Q: What does PET-OMAD-S (machine-learned potential) give for Cs3Rb2AuSbAs (R3m)?
A: The shear modulus (Hill average) is 8.02 GPa, the Young's modulus (Hill average) is 20.64 GPa, the elastic constant C11 is 29.59 GPa, the elastic constant C12 is 13.23 GPa, the elastic constant C13 is 5.01 GPa and the elastic constant C33 is 39.84 GPa.

Q: What does MACE-MPA-0 (machine-learned potential) give for Rh3VAs4 (Pm)?
A: The shear modulus (Hill average) is 61.77 GPa, the Young's modulus (Hill average) is 162.7 GPa, the Poisson's ratio (Hill average) is 0.317, the longitudinal speed of sound in a polycrystal is 5.185 km/s, the transverse speed of sound in a polycrystal is 2.682 km/s and the elastic Debye temperature is 355.2 K.

Task: estimate the DFT (PBEsol) result for Cs4CdZnSn2 (C2/m).
Answer: shear modulus (Hill average) 4.95 GPa, Young's modulus (Hill average) 13.09 GPa, Poisson's ratio (Hill average) 0.323, longitudinal speed of sound in a polycrystal 2.032 km/s and transverse speed of sound in a polycrystal 1.039 km/s

Task: estimate the r2SCAN+rVV10 result for MnGeF4 (R-3m).
Answer: shear modulus (Hill average) 26.79 GPa, Young's modulus (Hill average) 74.22 GPa, largest spin moment on one atom 4.500 μB and Poisson's ratio (Hill average) 0.385

Task: estimate the rVV10 result for C8H12S4 (P-1).
Answer: shear modulus (Hill average) 5.57 GPa, Young's modulus (Hill average) 14.50 GPa and Poisson's ratio (Hill average) 0.301

Task: estimate the DFT (PBEsol) result for K5AuAs2 (R-3m).
Answer: shear modulus (Hill average) 8.14 GPa, Young's modulus (Hill average) 21.50 GPa, elastic constant C11 35.89 GPa, elastic constant C12 17.37 GPa and elastic constant C13 5.73 GPa

Q: What does PET-MAD-S 1.6 (machine-learned potential) give for BaCdPt (P4/nmm)?
A: The shear modulus (Hill average) is 17.00 GPa, the Young's modulus (Hill average) is 45.07 GPa, the elastic constant C11 is 73.60 GPa, the elastic constant C12 is 23.02 GPa, the elastic constant C13 is 36.40 GPa and the elastic constant C33 is 50.94 GPa.

Task: estimate the DFT (r2SCAN) result for vacancy-ordered double perovskite Rb2SnCl6.
Answer: shear modulus (Hill average) 8.42 GPa, Young's modulus (Hill average) 21.32 GPa, elastic constant C11 23.13 GPa, elastic constant C12 11.12 GPa and elastic constant C44 10.57 GPa

Q: What does rVV10 give for C6H2Cl2N2O (P2_12_12_1)?
A: The shear modulus (Hill average) is 5.11 GPa, the Young's modulus (Hill average) is 13.63 GPa and the Poisson's ratio (Hill average) is 0.333.

Q: What does DFT (r2SCAN) give for Hg3STe2 (Imm2) (on the lattice of Cd3STe2)?
A: The shear modulus (Hill average) is 13.49 GPa, the Young's modulus (Hill average) is 37.02 GPa, the Poisson's ratio (Hill average) is 0.373, the longitudinal speed of sound in a polycrystal is 2.923 km/s, the transverse speed of sound in a polycrystal is 1.317 km/s and the elastic Debye temperature is 139.8 K.

Q: What does SevenNet-l3i5 (machine-learned potential) give for GdCuAl4Ge2 (R-3m)?
A: The shear modulus (Hill average) is 23.94 GPa, the Young's modulus (Hill average) is 65.62 GPa, the elastic constant C11 is 122.0 GPa, the elastic constant C12 is 66.51 GPa, the elastic constant C13 is 66.26 GPa and the elastic constant C33 is 116.1 GPa.

Task: estimate the PET-OMat-S (machine-learned potential) result for Nb3V3Fe2 (C2/m).
Answer: shear modulus (Hill average) 60.49 GPa, Young's modulus (Hill average) 163.3 GPa, energy relative to the Fmmm order with 75% unlike pairs -14.48 meV/atom, Poisson's ratio (Hill average) 0.350, longitudinal speed of sound in a polycrystal 5.805 km/s and transverse speed of sound in a polycrystal 2.791 km/s

Q: What does PET-MAD-S 1.6 (machine-learned potential) give for Zr3TiC2Pb2 (P3m1)?
A: The shear modulus (Hill average) is 73.43 GPa, the Young's modulus (Hill average) is 176.4 GPa, the elastic constant C11 is 199.2 GPa, the elastic constant C12 is 50.69 GPa, the elastic constant C13 is 48.10 GPa and the elastic constant C33 is 194.5 GPa.

Q: What does MACE-MPA-0 (machine-learned potential) give for MoPtCo (P2_1/m)?
A: The shear modulus (Hill average) is 106.2 GPa, the Young's modulus (Hill average) is 279.4 GPa, the Poisson's ratio (Hill average) is 0.316, the longitudinal speed of sound in a polycrystal is 5.304 km/s, the transverse speed of sound in a polycrystal is 2.751 km/s and the elastic Debye temperature is 382.1 K.

Q: What does PET-OMat-S (machine-learned potential) give for Sc4Rh8Zn2InGa (I4/mmm)?
A: The shear modulus (Hill average) is 66.59 GPa, the Young's modulus (Hill average) is 173.7 GPa, the elastic constant C11 is 225.4 GPa, the elastic constant C12 is 109.3 GPa, the elastic constant C13 is 108.6 GPa and the elastic constant C33 is 227.3 GPa.

Q: What does MACE-MPA-0 (machine-learned potential) give for TaNb2W4Ti (R-3m)?
A: The shear modulus (Hill average) is 79.65 GPa, the Young's modulus (Hill average) is 215.8 GPa, the elastic constant C11 is 349.7 GPa, the elastic constant C12 is 186.7 GPa, the elastic constant C13 is 207.3 GPa and the elastic constant C33 is 320.1 GPa.

Q: What does MACE-MPA-0 (machine-learned potential) give for MgMn2HfO6 (R3)?
A: The shear modulus (Hill average) is 57.33 GPa, the Young's modulus (Hill average) is 152.1 GPa, the elastic constant C11 is 251.4 GPa, the elastic constant C12 is 117.2 GPa, the elastic constant C13 is 94.32 GPa and the elastic constant C33 is 212.5 GPa.

Q: What does PET-OMAD-S+D3(BJ) (machine-learned potential) give for Ag2Zn2AlGaSe6 (P1)?
A: The shear modulus (Hill average) is 20.37 GPa, the Young's modulus (Hill average) is 55.34 GPa, the Poisson's ratio (Hill average) is 0.358, the longitudinal speed of sound in a polycrystal is 4.073 km/s, the transverse speed of sound in a polycrystal is 1.915 km/s and the elastic Debye temperature is 226.2 K.

Task: estimate the DFT (PBEsol) result for Cs2LiBiCl6 (Fm-3m) (on the lattice of Cs2LiInCl6).
Answer: shear modulus (Hill average) 16.93 GPa, Young's modulus (Hill average) 43.79 GPa, elastic constant C11 62.65 GPa, elastic constant C12 21.58 GPa and elastic constant C44 14.88 GPa

Q: What does PET-OMat-S (machine-learned potential) give for Ti2Pt8Zn3InGa2 (I4/mmm)?
A: The shear modulus (Hill average) is 53.95 GPa, the Young's modulus (Hill average) is 146.3 GPa, the elastic constant C11 is 302.4 GPa, the elastic constant C12 is 79.32 GPa, the elastic constant C13 is 127.8 GPa and the elastic constant C33 is 250.2 GPa.

Q: What does GFN1-xTB (tight binding) give for Pd6Pt (C2/m)?
A: The shear modulus (Hill average) is 13.80 GPa, the Young's modulus (Hill average) is 40.20 GPa, the Poisson's ratio (Hill average) is 0.456, the longitudinal speed of sound in a polycrystal is 3.723 km/s, the transverse speed of sound in a polycrystal is 1.058 km/s and the elastic Debye temperature is 142.4 K.

Q: What does SevenNet-0 (machine-learned potential) give for Nb6WPd (I4/mmm)?
A: The shear modulus (Hill average) is 16.21 GPa, the Young's modulus (Hill average) is 47.34 GPa, the elastic constant C11 is 230.5 GPa, the elastic constant C12 is 182.4 GPa, the elastic constant C13 is 184.5 GPa and the elastic constant C33 is 236.8 GPa.

Task: estimate the MACE-MPA-0 (machine-learned potential) result for BaYMn4P4 (P4/mmm) (at 3 GPa).
Answer: shear modulus (Hill average) 56.89 GPa, Young's modulus (Hill average) 145.8 GPa, elastic constant C11 194.1 GPa, elastic constant C12 84.31 GPa, elastic constant C13 84.46 GPa and elastic constant C33 127.2 GPa

Task: estimate the PET-MAD-S 1.6+D3(BJ) (machine-learned potential) result for Cs3KAg2As2 (Pm) (on the lattice of Cs3KAg2P2).
Answer: shear modulus (Hill average) 11.99 GPa, Young's modulus (Hill average) 31.27 GPa, Poisson's ratio (Hill average) 0.304, longitudinal speed of sound in a polycrystal 2.870 km/s, transverse speed of sound in a polycrystal 1.524 km/s and elastic Debye temperature 159.2 K

Q: What does DFT (r2SCAN) give for KLiZnTe2 (I-4m2)?
A: The shear modulus (Hill average) is 11.14 GPa, the Young's modulus (Hill average) is 28.86 GPa, the elastic constant C11 is 58.02 GPa, the elastic constant C12 is 6.02 GPa and the elastic constant C13 is 11.01 GPa.

Task: estimate the PET-OMAD-S+D3(BJ) (machine-learned potential) result for MgCd3Zn2S6 (P3m1) (on the lattice of MgCd3Zn2Se6).
Answer: shear modulus (Hill average) 21.49 GPa, Young's modulus (Hill average) 53.85 GPa, elastic constant C11 64.58 GPa, elastic constant C12 23.75 GPa, elastic constant C13 17.89 GPa and elastic constant C33 79.64 GPa

Task: estimate the EAM (force field) result for Co7Pd2 (P-31m).
Answer: shear modulus (Hill average) 56.89 GPa, Young's modulus (Hill average) 153.9 GPa, elastic constant C11 272.8 GPa, elastic constant C12 136.3 GPa, elastic constant C13 115.1 GPa and elastic constant C33 291.7 GPa

Q: What does DFT (PBEsol) give for Li2CdSiSe3Te (Cm) (at 0.5 GPa)?
A: The shear modulus (Hill average) is 13.47 GPa, the Young's modulus (Hill average) is 36.10 GPa, the Poisson's ratio (Hill average) is 0.340, the longitudinal speed of sound in a polycrystal is 3.560 km/s and the transverse speed of sound in a polycrystal is 1.752 km/s.

Q: What does MACE-MPA-0 (machine-learned potential) give for Ti2Nb2CrN5 (R3m)?
A: The shear modulus (Hill average) is 117.4 GPa, the Young's modulus (Hill average) is 308.4 GPa, the highest zone-centre vibration of the computed cell is 556.3 cm⁻¹, the energy relative to the R-3m order with 29% unlike pairs is 13.76 meV/atom, the Poisson's ratio (Hill average) is 0.313 and the longitudinal speed of sound in a polycrystal is 7.982 km/s.

Q: What does PET-MAD-S 1.6 (machine-learned potential) give for RaNiCl6 (R-3m)?
A: The shear modulus (Hill average) is 12.67 GPa, the Young's modulus (Hill average) is 32.60 GPa, the elastic constant C11 is 32.32 GPa, the elastic constant C12 is 13.98 GPa, the elastic constant C13 is 19.66 GPa and the elastic constant C33 is 80.25 GPa.

Q: What does PET-OMat-S (machine-learned potential) give for MnMoFe2As4 (Pm)?
A: The shear modulus (Hill average) is 69.13 GPa, the Young's modulus (Hill average) is 176.1 GPa, the Poisson's ratio (Hill average) is 0.274, the longitudinal speed of sound in a polycrystal is 5.309 km/s, the transverse speed of sound in a polycrystal is 2.963 km/s and the elastic Debye temperature is 399.8 K.

Task: estimate the DFT (r2SCAN) result for BaWO4 (I4_1/amd).
Answer: shear modulus (Hill average) 13.32 GPa, Young's modulus (Hill average) 37.11 GPa, elastic constant C11 104.7 GPa, elastic constant C12 20.71 GPa and elastic constant C13 35.67 GPa